Simulation summary

1. MnP2O6 in C2/c: r²SCAN+U elastic constant (C11) 68.8 GPa, elastic constant (C12) 35.6 GPa, elastic constant (C13) 38.0 GPa, elastic constant (C22) 120 GPa, elastic constant (C23) 59.0 GPa, elastic constant (C33) 84.3 GPa
2. La2O2Se in I4/mmm, no. 139: r2SCAN meta-GGA elastic constant (C11) 167 GPa, elastic constant (C12) 39.3 GPa, elastic constant (C13) 37.5 GPa, elastic constant (C33) 120 GPa, elastic constant (C44) 9.6 GPa, elastic constant (C66) 52.0 GPa
3. Ru3Al2Ge in Cmmm, no. 65: r2SCAN meta-GGA elastic constant (C44) 126 GPa, elastic constant (C55) 119 GPa, elastic constant (C66) 117 GPa
4. Tl2HgSiSe4 in I-42m: r²SCAN+rVV10 elastic constant (C11) 48.4 GPa, elastic constant (C12) 23.0 GPa, elastic constant (C13) 19.7 GPa, elastic constant (C33) 80.4 GPa, elastic constant (C44) 10.4 GPa, elastic constant (C66) 10.7 GPa
5. Ag4In3Sn2 in C2/m, no. 12: r2SCAN meta-GGA elastic constant (C44) 12.1 GPa, elastic constant (C55) 20.1 GPa, elastic constant (C66) 7.2 GPa, elastic constant (C15) -1.1 GPa, elastic constant (C25) 14.3 GPa, elastic constant (C35) 8.9 GPa
6. Ba5Sn3 in I4/mcm, no. 140: r2SCAN meta-GGA elastic constant (C11) 46.0 GPa, elastic constant (C12) 14.2 GPa, elastic constant (C13) 14.8 GPa, elastic constant (C33) 28.9 GPa, elastic constant (C44) 15.3 GPa, elastic constant (C66) 19.2 GPa
7. C5H5NICl in P-1, no. 2: r²SCAN+rVV10 elastic constant (C44) 3.3 GPa, elastic constant (C55) 9.3 GPa, elastic constant (C66) 5.9 GPa, elastic constant (C14) 2.0 GPa, elastic constant (C15) 3.5 GPa, elastic constant (C16) 1.7 GPa
8. K4Ni(N3)6·2H2O in P-1, no. 2: r2SCAN meta-GGA elastic constant (C45) -0.9 GPa, elastic constant (C46) 2.6 GPa, elastic constant (C56) 0.5 GPa
9. YSiS3 in P2_1/c, no. 14: r2SCAN meta-GGA elastic constant (C46) 3.0 GPa
10. Ga2VO4 in Imma: r²SCAN+U elastic constant (C44) 91.6 GPa, elastic constant (C55) 88.9 GPa, elastic constant (C66) 65.7 GPa
11. La3AuAl3 in C2/m, no. 12: r2SCAN meta-GGA elastic constant (C46) 1.7 GPa
12. TiPS in Immm, no. 71: r2SCAN meta-GGA elastic constant (C44) 87.4 GPa, elastic constant (C55) 105 GPa, elastic constant (C66) 81.2 GPa
13. SrZnV2O7 in P2_1/c, no. 14: r2SCAN meta-GGA elastic constant (C44) 36.5 GPa, elastic constant (C55) 37.5 GPa, elastic constant (C66) 35.1 GPa, elastic constant (C15) 6.1 GPa, elastic constant (C25) -2.5 GPa, elastic constant (C35) -14.5 GPa
14. Y3Pt8Ag in R3m, no. 160: r2SCAN meta-GGA elastic constant (C11) 283 GPa, elastic constant (C12) 133 GPa, elastic constant (C13) 113 GPa, elastic constant (C33) 283 GPa, elastic constant (C44) 61.6 GPa, elastic constant (C14) -13.9 GPa
15. Y4IrAl3 in Pmm2, no. 25: r2SCAN meta-GGA elastic constant (C44) 37.5 GPa, elastic constant (C55) 26.0 GPa, elastic constant (C66) 64.6 GPa
16. Ca6Ge2O in Fm-3m: r2SCAN meta-GGA elastic constant (C11) 98.0 GPa, elastic constant (C12) 20.2 GPa, elastic constant (C44) 44.5 GPa
17. Pd8AgGa2 in C2/m: r2SCAN meta-GGA elastic constant (C46) 11.3 GPa
18. Mg3Ru2PdSn3 in P-62m: r2SCAN meta-GGA elastic constant (C11) 201 GPa, elastic constant (C12) 85.0 GPa, elastic constant (C13) 76.5 GPa, elastic constant (C33) 153 GPa, elastic constant (C44) 38.8 GPa
19. Ca3Zn11 in Immm, no. 71: r2SCAN meta-GGA elastic constant (C11) 128 GPa, elastic constant (C12) 52.0 GPa, elastic constant (C13) 24.8 GPa, elastic constant (C22) 74.7 GPa, elastic constant (C23) 49.8 GPa, elastic constant (C33) 114 GPa
20. SrTiF6 in R-3: r2SCAN meta-GGA elastic constant (C11) 13.6 GPa, elastic constant (C12) -10.6 GPa, elastic constant (C13) 4.3 GPa, elastic constant (C33) 27.0 GPa, elastic constant (C44) 19.4 GPa, elastic constant (C14) -9.5 GPa
21. Ba6TeS5 in C2/m, no. 12: r²SCAN+rVV10 elastic constant (C11) 74.1 GPa, elastic constant (C12) 23.6 GPa, elastic constant (C13) 31.8 GPa, elastic constant (C22) 74.1 GPa, elastic constant (C23) 31.6 GPa, elastic constant (C33) 66.2 GPa
22. C3H7O8Yb in P-1, no. 2: r²SCAN+rVV10 elastic constant (C45) 1.8 GPa, elastic constant (C46) -2.5 GPa, elastic constant (C56) -2.1 GPa
23. Cu2SnS3 in Cmc2_1, no. 36: r2SCAN meta-GGA elastic constant (C44) 23.1 GPa, elastic constant (C55) 24.3 GPa, elastic constant (C66) 27.7 GPa
24. Na2PtH4 in I4/mmm, no. 139: r2SCAN meta-GGA elastic constant (C11) 55.2 GPa, elastic constant (C12) 10.1 GPa, elastic constant (C13) 12.8 GPa, elastic constant (C33) 51.1 GPa, elastic constant (C44) 10.7 GPa, elastic constant (C66) 11.4 GPa
25. SrCdAs2O7 in P-1, no. 2: r2SCAN meta-GGA elastic constant (C44) 31.0 GPa, elastic constant (C55) 39.5 GPa, elastic constant (C66) 27.3 GPa, elastic constant (C14) -3.2 GPa, elastic constant (C15) -4.1 GPa, elastic constant (C16) -0.2 GPa
26. Nb2RuIr in P4/mmm, no. 123: r2SCAN meta-GGA elastic constant (C11) 308 GPa, elastic constant (C12) 230 GPa, elastic constant (C13) 216 GPa, elastic constant (C33) 396 GPa, elastic constant (C44) 86.8 GPa, elastic constant (C66) 66.3 GPa
27. AgIrTe4 in P2/m, no. 10: r²SCAN+rVV10 elastic constant (C11) 68.9 GPa, elastic constant (C12) 34.9 GPa, elastic constant (C13) 16.3 GPa, elastic constant (C22) 134 GPa, elastic constant (C23) 26.4 GPa, elastic constant (C33) 74.2 GPa
28. Zr2Co3Sn2 in R3m, no. 160: r2SCAN meta-GGA elastic constant (C11) 233 GPa, elastic constant (C12) 92.6 GPa, elastic constant (C13) 79.4 GPa, elastic constant (C33) 236 GPa, elastic constant (C44) 78.0 GPa, elastic constant (C14) -4.5 GPa
29. CuC3H6S3I in P-1, no. 2: r²SCAN+rVV10 elastic constant (C44) 7.2 GPa, elastic constant (C55) 4.8 GPa, elastic constant (C66) 7.9 GPa, elastic constant (C14) -2.1 GPa, elastic constant (C15) -0.8 GPa, elastic constant (C16) 0.4 GPa
30. Cu3Ag in C2/m, no. 12: r2SCAN meta-GGA elastic constant (C46) 2.2 GPa
31. Ho7Au2Te2 in C2/m, no. 12: r2SCAN meta-GGA elastic constant (C46) 3.3 GPa
32. Hf3Zr2Mn in Cmmm: r2SCAN meta-GGA elastic constant (C11) 203 GPa, elastic constant (C12) 71.2 GPa, elastic constant (C13) 69.4 GPa, elastic constant (C22) 199 GPa, elastic constant (C23) 68.0 GPa, elastic constant (C33) 219 GPa